Relaxed structures from a DFT study of C substituting for Si at the coincidence interface of tetragonal MoSi2(110) with Ti(0001)

They can include metastable forms and reference structures, such as a clean host or a free molecule. Learned potentials proposed many of the starting structures, and made any amorphous part.

A periodic cell (CMo24Si47Ti36), relaxed in r2SCAN with the first 21 atoms held:
108
Lattice="9.0347 0 0 4.4959 7.8367 0 -0.3944 -0.2284 22.7739" pbc="T T T"
Ti 10.515 4.364 19.083
Ti 2.944 1.772 19.324
Ti 8.995 6.924 19.324
Ti 9.066 1.795 19.374
Ti 4.445 4.382 19.382
Ti 7.566 4.385 19.374
Ti 12.007 6.927 19.382
Ti 5.987 1.741 19.536
Ti 5.987 6.974 19.546
Si 1.507 1.673 21.552
Si 3.768 3.001 21.553
Si 8.192 3.019 21.574
Mo 10.505 4.358 21.635
Si 3.793 5.704 21.577
Si 8.194 5.726 21.552
Si 10.471 7.027 21.553
Mo 8.253 0.445 21.748
Mo 5.99 4.352 21.748
Mo 3.745 0.443 21.766
Si 5.981 1.738 21.974
Si 6.003 6.984 21.979
Si 9.777 3.95 1.085
Si 12.004 5.24 1.088
Si 3.03 0.042 1.242
Si 7.517 0.017 1.158
Si 5.23 1.317 1.242
Si 9.771 1.337 1.161
Mo 2.993 2.639 1.156
Mo 7.534 2.65 1.215
Si 5.243 3.946 1.159
Si 7.507 5.244 1.162
Mo 5.217 6.541 1.213
Mo 9.759 6.552 1.156
Mo 8.636 0.683 3.442
Si 1.866 2.005 3.428
Si 4.096 3.295 3.427
Mo 6.365 4.603 3.445
Mo 10.882 4.6 3.425
Si 4.101 5.907 3.44
Si 8.637 5.907 3.429
Si 10.868 7.201 3.428
Mo 4.122 0.687 3.455
Si 6.394 2.002 3.465
Si 8.627 3.295 3.455
Si 6.345 7.206 3.45
Si 2.997 0.043 5.699
Si 7.509 0.05 5.723
Si 5.241 1.346 5.706
Si 9.739 1.347 5.7
Mo 2.972 2.647 5.703
Mo 7.49 2.66 5.713
Si 5.246 3.959 5.725
Si 9.748 3.956 5.705
Si 2.948 5.249 5.682
Si 7.474 5.246 5.723
Mo 5.226 6.56 5.685
Mo 9.737 6.565 5.693
Mo 4.134 0.705 7.935
Mo 8.591 0.678 7.907
Mo 10.852 4.602 7.941
Si 4.11 5.933 7.909
Si 6.296 7.237 7.908
Si 1.819 1.997 7.979
Si 6.378 2.013 8.049
Si 4.096 3.297 8.004
Mo 6.344 4.622 8.005
Si 8.614 5.909 7.979
Si 10.869 7.235 7.975
Si 8.613 3.264 8.1
Si 2.965 0.004 9.911
Si 2.972 5.293 9.967
Mo 2.949 2.608 10.196
Mo 9.764 6.569 10.173
Mo 5.274 6.66 10.179
Si 7.59 0.099 10.289
Si 5.205 1.306 10.31
Mo 7.401 2.721 10.312
Si 9.783 3.944 10.297
Si 7.483 5.338 10.349
Si 5.172 4.035 10.355
C 1.684 0.793 11.065
Ti 3.137 -0.071 12.425
Ti 0.133 0.061 12.444
Ti 1.498 2.498 12.386
Ti 3.091 5.203 12.407
Ti 6.105 0.061 12.506
Ti 4.634 2.622 12.533
Ti 9.001 5.129 12.533
Ti 6.094 5.145 12.601
Ti 7.625 2.552 12.85
Ti 10.584 4.312 14.693
Ti 12.086 6.973 14.73
Ti 3.059 1.695 14.755
Ti 4.541 4.325 14.811
Ti 6.061 6.96 14.808
Ti 9.061 6.958 14.761
Ti 5.99 1.691 14.869
Ti 9.114 1.682 14.855
Ti 7.529 4.374 14.876
Ti 1.541 2.591 17.023
Ti 9.036 5.235 17.038
Ti 3.037 5.252 17.024
Ti 0.066 -0.045 17.142
Ti 2.984 -0.028 17.093
Ti 6.058 0.018 17.139
Ti 4.552 2.596 17.151
Ti 7.501 2.586 17.168
Ti 6.019 5.289 17.165

A slab (CMo24Si47Ti36, net moment 8.5 μB), relaxed in r2SCAN with the first 21 atoms held:
108
Lattice="9.0347 0 0 4.4959 7.8367 0 0 0 33.43" pbc="T T F"
Ti 10.516 4.363 13.016
Ti 2.945 1.771 13.257
Ti 9.066 1.794 13.306
Ti 4.446 4.381 13.315
Ti 7.566 4.384 13.306
Ti 8.995 6.923 13.257
Ti 12.007 6.926 13.315
Ti 5.987 1.74 13.469
Ti 5.987 6.973 13.479
Si 1.507 1.672 15.484
Si 3.769 3 15.485
Si 8.193 3.018 15.507
Si 3.794 5.703 15.51
Si 8.194 5.725 15.484
Si 10.472 7.026 15.485
Mo 10.506 4.357 15.568
Mo 3.746 0.442 15.699
Mo 8.253 0.444 15.681
Mo 5.991 4.351 15.681
Si 5.982 1.737 15.907
Si 6.004 6.983 15.912
C 9.572 1.41 6.317
Ti 7.754 2.455 6.387
Ti 4.585 2.49 6.548
Ti 8.888 5.267 6.536
Ti 11.781 5.356 6.542
Ti 4.312 7.396 6.502
Ti 2.438 0.322 6.616
Ti 6.09 5.055 6.577
Ti 5.983 0.022 6.667
Ti 1.74 2.98 6.66
Ti 9.199 1.547 8.535
Ti 4.338 4.359 8.595
Ti 8.842 7.015 8.634
Ti 6.126 1.811 8.733
Ti 7.572 4.168 8.709
Ti 3.154 1.759 8.828
Ti 10.438 4.573 8.803
Ti 5.968 6.802 8.773
Ti 11.977 6.99 8.876
Ti 10.478 2.609 10.941
Ti 3.102 5.195 11.02
Ti 8.94 5.322 10.994
Ti 0.061 0.021 11.088
Ti 5.908 0.033 11.066
Ti 7.571 2.517 11.088
Ti 4.618 2.666 11.105
Ti 5.974 5.23 11.081
Ti 7.424 7.788 11.077
Si 9.393 3.713 17.792
Si 11.622 5.004 17.795
Si 4.846 1.078 17.949
Si 9.388 1.1 17.867
Mo 2.608 2.402 17.858
Mo 7.15 2.413 17.919
Si 4.857 3.709 17.865
Si 7.124 5.007 17.865
Mo 4.833 6.304 17.918
Mo 9.375 6.316 17.859
Si 7.14 7.64 17.949
Si 11.628 7.616 17.863
Mo 8.261 0.44 20.143
Si 1.489 1.76 20.132
Si 3.72 3.052 20.134
Mo 5.99 4.359 20.145
Mo 10.51 4.357 20.129
Si 8.261 5.665 20.13
Si 10.495 6.959 20.131
Mo 3.743 0.443 20.161
Si 6.015 1.755 20.164
Si 8.256 3.054 20.154
Si 3.727 5.665 20.154
Si 5.969 6.963 20.165
Si 4.867 1.092 22.414
Si 9.381 1.09 22.402
Mo 2.604 2.397 22.406
Mo 7.126 2.409 22.399
Si 4.87 3.71 22.412
Si 9.387 3.708 22.411
Si 7.11 5.006 22.407
Si 11.627 5.006 22.399
Mo 4.859 6.31 22.399
Mo 9.37 6.316 22.384
Si 7.111 7.625 22.426
Si 11.643 7.632 22.423
Mo 3.75 0.437 24.638
Mo 8.236 0.427 24.604
Mo 5.989 4.358 24.649
Mo 10.509 4.367 24.635
Si 1.476 1.744 24.729
Si 6.018 1.76 24.697
Si 3.71 3.038 24.696
Si 8.261 3.017 24.723
Si 3.748 5.674 24.696
Si 8.25 5.667 24.665
Si 5.954 6.994 24.724
Si 10.496 6.968 24.658
Mo 9.394 6.33 26.792
Si 4.859 1.061 26.898
Mo 2.596 2.393 26.856
Mo 7.126 2.428 26.869
Si 4.874 3.712 26.883
Si 9.396 3.764 26.933
Si 7.146 5.028 26.896
Si 11.602 5.018 26.897
Mo 4.879 6.304 26.869
Si 7.169 7.608 26.935
Si 11.65 7.637 26.858

A slab (CMo24Si47Ti36, net moment 10 μB), relaxed in r2SCAN with the first 21 atoms held:
108
Lattice="9.0347 0 0 4.4959 7.8367 0 0 0 33.43" pbc="T T F"
Ti 10.516 4.363 13.016
Ti 2.945 1.771 13.257
Ti 9.066 1.794 13.306
Ti 4.446 4.381 13.315
Ti 7.566 4.384 13.306
Ti 8.995 6.923 13.257
Ti 12.007 6.926 13.315
Ti 5.987 1.74 13.469
Ti 5.987 6.973 13.479
Si 1.507 1.672 15.484
Si 3.769 3 15.485
Si 8.193 3.018 15.507
Si 3.794 5.703 15.51
Si 8.194 5.725 15.484
Si 10.472 7.026 15.485
Mo 10.506 4.357 15.568
Mo 3.746 0.442 15.699
Mo 8.253 0.444 15.681
Mo 5.991 4.351 15.681
Si 5.982 1.737 15.907
Si 6.004 6.983 15.912
Ti 3.001 0.008 6.517
Ti 4.504 2.623 6.548
Ti 7.512 2.621 6.513
Ti 12.032 5.239 6.508
Ti 6.013 0.013 6.551
Ti 9.028 0.012 6.553
Ti 10.522 2.611 6.562
Ti 5.999 5.236 6.555
Ti 9.001 5.24 6.559
Ti 3.015 1.717 8.691
Ti 6.026 1.763 8.713
Ti 8.967 1.752 8.7
Ti 7.483 4.319 8.697
Ti 4.48 4.364 8.692
Ti 10.543 4.38 8.665
Ti 6.007 6.985 8.717
Ti 8.983 7.006 8.694
Ti 12.013 6.963 8.69
Ti 10.521 2.594 10.976
Ti 8.983 5.246 10.977
Ti 3.027 5.259 11.004
Ti 6.027 0.05 11.084
Ti 4.54 2.613 11.084
Ti 7.479 2.605 11.107
Ti 6.003 5.293 11.096
Ti 4.537 7.821 11.096
Ti 7.44 7.815 11.079
Si 9.394 3.713 17.79
Si 11.621 5.003 17.792
Si 4.843 1.077 17.947
Si 9.387 1.099 17.863
Mo 2.607 2.402 17.864
Mo 7.149 2.413 17.921
Si 4.857 3.709 17.863
Si 7.123 5.008 17.863
Mo 4.833 6.304 17.922
Mo 9.375 6.315 17.864
Si 7.139 7.64 17.949
Si 11.629 7.616 17.863
Mo 8.26 0.438 20.149
Si 1.488 1.757 20.13
Si 3.719 3.05 20.129
Si 8.256 3.053 20.147
Mo 5.989 4.358 20.149
Mo 10.508 4.358 20.135
Si 8.26 5.664 20.13
Si 10.491 6.956 20.129
Mo 3.741 0.438 20.168
Si 6.012 1.754 20.159
Si 3.727 5.663 20.153
Si 5.968 6.961 20.166
Si 4.866 1.09 22.42
Si 9.381 1.087 22.408
Mo 2.606 2.397 22.408
Mo 7.131 2.401 22.395
Si 4.867 3.71 22.401
Si 9.391 3.71 22.398
Si 7.111 5.007 22.408
Si 11.624 5.004 22.403
Mo 4.854 6.315 22.416
Mo 9.371 6.316 22.408
Si 7.11 7.622 22.431
Si 11.635 7.623 22.401
Mo 8.245 0.441 24.637
Mo 5.985 4.343 24.637
Mo 3.749 0.442 24.663
Si 1.482 1.728 24.694
Si 6.031 1.764 24.653
Si 3.727 3.048 24.677
Si 8.257 3.053 24.669
Mo 10.505 4.356 24.662
Si 3.728 5.663 24.695
Si 8.232 5.673 24.694
Si 5.95 6.95 24.736
Si 10.495 6.963 24.677
Mo 2.67 2.25 26.817
Mo 7.19 2.435 26.82
Mo 9.276 6.443 26.817
C 3.497 0.296 26.899
Si 5.1 1.224 26.921
Si 4.907 3.732 26.93
Si 9.455 3.747 26.948
Mo 4.781 6.273 26.858
Si 11.675 7.645 26.93
Si 9.356 1.033 26.953
Si 7.052 5.011 26.953
Si 11.587 4.982 26.95
